Simulation summary

At the transition-state theory on optB88-vdW//r²SCAN+rVV10 level, the reaction SiMe3(NEt2) → SiMe3* + NEt2* (SiMe3(NEt2) = (diethylamino)trimethylsilane) on Mo(110) (clean surface) (A = 1.12 nm², P = 10 Pa) (remark: r2SCAN+rVV10 missed its lab check on sticking probabilities; crowded by its periodic images; with estimated vibrations) shows a log10 of the net turnover frequency in s⁻¹ at 150 °C, neglecting competing reactions of 0.3, a log10 of the net turnover frequency in s⁻¹ at 250 °C, neglecting competing reactions of -0.5, a log10 of the net turnover frequency in s⁻¹ at 350 °C, neglecting competing reactions of -1.0 and a log10 of the net turnover frequency in s⁻¹ at 450 °C, neglecting competing reactions of -1.4.

According to transition-state theory on r²SCAN+rVV10, the reaction benzaldehyde → benzaldehyde* (bound by its C and its O) on amorphous Al2O3 with 7.2 OH/nm² (A = 1.11 nm², P = 10 Pa) (remark: this method missed its lab check on sticking probabilities; one patch of a glass that a learned potential made; the product can fall back, so it assumes a further step that takes 1 s; the product is barely a minimum; the slab has a lower form; with estimated vibrations) has a log10 of the net turnover frequency in s⁻¹ at 150 °C, neglecting competing reactions of -13.4, a log10 of the net turnover frequency in s⁻¹ at 250 °C, neglecting competing reactions of -13.7, a log10 of the net turnover frequency in s⁻¹ at 350 °C, neglecting competing reactions of -14.0 and a log10 of the net turnover frequency in s⁻¹ at 450 °C, neglecting competing reactions of -14.2.

According to transition-state theory on ωB97M-V//r²SCAN+rVV10, the reaction O-[C3H9Si]* + Ir(acac)3 → O-Ir(acac)2* + [C3H9Si]acac (Ir(acac)3 = tris(acetylacetonato)iridium) at a full inhibitor layer of (dimethylamino)trimethylsilane (bound by SiMe3(NMe2) + H* → SiC3H9* + C2H7N; 2.8 per nm²) on amorphous SiO2 with 4.1 OH per nm² (1.45 nm² cell, gas at 10 Pa) (remark: not checked against measurements; crowded by its periodic images; from a constrained structure, not a true saddle; one patch of a glass that a learned potential made; the final products' energy is unknown; the slab has a lower form; with estimated vibrations) has a log10 of the net turnover frequency in s⁻¹ at 150 °C, neglecting competing reactions of -49.5, a log10 of the net turnover frequency in s⁻¹ at 250 °C, neglecting competing reactions of -41.0 and a log10 of the net turnover frequency in s⁻¹ at 350 °C, neglecting competing reactions of -35.1.

At the transition-state theory on r²SCAN+rVV10 level, the reaction SiH3(NiPr2) → SiH2(NiPr2)* + H* (SiH3(NiPr2) = (diisopropylamino)silane) at a full inhibitor layer of butanethiol (bound by BuSH → C4H9* + S* + ½ H2; 2.7 per nm²), less one molecule per cell, on bare W(110) (1.48 nm² cell, gas at 10 Pa) (remark: not checked against measurements; assumes that the H is carried off; from a constrained structure, not a true saddle; with estimated vibrations) shows a log10 of the net turnover frequency in s⁻¹ at 150 °C, neglecting competing reactions of 4.3, a log10 of the net turnover frequency in s⁻¹ at 250 °C, neglecting competing reactions of 4.3 and a log10 of the net turnover frequency in s⁻¹ at 350 °C, neglecting competing reactions of 4.3.

At the transition-state theory on optB88-vdW//r²SCAN+rVV10 level, the reaction RuO4 → RuO4* (in which the surface's Si-N bond parts) on amorphous Si3N4 surface with 4.3 NH2 nm⁻² and 4.3 NH nm⁻² (A = 1.16 nm², P = 10 Pa) (remark: r2SCAN+rVV10 missed its lab check on sticking probabilities; an electron probably moves on adsorption; an unconfirmed saddle; its edge-sharing tetrahedra may be unusually reactive; its electronic state is in doubt; one patch of a glass that a learned potential made; the slab has a lower form; with estimated vibrations) shows a log10 of the net turnover frequency in s⁻¹ at 150 °C, neglecting competing reactions of -3.6, a log10 of the net turnover frequency in s⁻¹ at 250 °C, neglecting competing reactions of -3.1, a log10 of the net turnover frequency in s⁻¹ at 350 °C, neglecting competing reactions of -4.2 and a log10 of the net turnover frequency in s⁻¹ at 450 °C, neglecting competing reactions of -5.3.

At the transition-state theory on r²SCAN+rVV10 level, the reaction [C4H9S]* + HfCl4 → Cl* + [C4H9S]HfCl3 at a full inhibitor layer of butanethiol (bound by BuSH → C4H9S* + ½ H2; 5.7 per nm²) on Ru(0001) (clean surface) (A = 1.57 nm², P = 10 Pa) (remark: not checked against measurements; from a constrained structure, not a true saddle; the separated products may be too high; the top may be a constrained point on the way into the layer; with estimated vibrations) shows a log10 of the net turnover frequency in s⁻¹ at 150 °C, neglecting competing reactions of -24.1, a log10 of the net turnover frequency in s⁻¹ at 250 °C, neglecting competing reactions of -19.4 and a log10 of the net turnover frequency in s⁻¹ at 350 °C, neglecting competing reactions of -16.2.

At the transition-state theory on ωB97M-V//r²SCAN+rVV10 level, the reaction O-H* + HfCl4 → O-HfCl3* + HCl at a full inhibitor layer of 2,2,6,6-tetramethyl-3,5-heptanedione (enol) (bound by Hthd + OH* → C11H19O2* + H2O; 1.7 per nm²) on amorphous HfO2 with 6.7 OH per nm² (1.19 nm² cell, gas at 10 Pa) (remark: not checked against measurements; a surface atom is drawn up, over an unknown barrier; an unconfirmed saddle; one patch of a glass that a learned potential made; with estimated vibrations) shows a log10 of the net turnover frequency in s⁻¹ at 150 °C, neglecting competing reactions of -6.2, a log10 of the net turnover frequency in s⁻¹ at 250 °C, neglecting competing reactions of -5.3 and a log10 of the net turnover frequency in s⁻¹ at 350 °C, neglecting competing reactions of -4.6.

At the transition-state theory on r²SCAN+rVV10 level, the reaction Hf(NEtMe)4 → C12H31HfN4* + H* (by C-H scission; Hf(NEtMe)4 = tetrakis(ethylmethylamido)hafnium) at a full inhibitor layer of pyridine (bound by pyridine → C5H4N* + ½ H2; 4.7 per nm²), less one molecule per cell, on Cu(111) (clean surface) (A = 1.48 nm², P = 10 Pa) (remark: not checked against measurements; assumes that the H is carried off; with estimated vibrations) shows a log10 of the net turnover frequency in s⁻¹ at 150 °C, neglecting competing reactions of -11.7, a log10 of the net turnover frequency in s⁻¹ at 250 °C, neglecting competing reactions of -10.3 and a log10 of the net turnover frequency in s⁻¹ at 350 °C, neglecting competing reactions of -9.3.